| Compound | Symmetry | Case | Functional | Ionisation energy by G0W0 [eV] | Electron affinity by G0W0 [eV] |
|---|---|---|---|---|---|
| LaI4 | P-1 | (001) surface | band alignment in G0W0 (on r²SCAN's bands) | 7.62 | 4.76 |